Calculated properties

Q: What does LDA give for calcium selenogallate (space group P-42m) (remark: without LO-TO splitting)?
A: The highest optical phonon frequency at Γ is 282 cm⁻¹.